Computed values

formula & symmetry & case & theory & Bader charge of Cd (ground state) [e] & change in the Bader charge of Cd (from the perfect crystal) [e] \\
\hline
zinc-blende CdTe & F-43m & F on Te's site, charge +1, atom: Cd with 1 F at 2.22 Å and 3 Te at 2.82 to 2.89 Å, 2.2 Å from the defect & DFT (r2SCAN) & 0.81 & 0.21 \\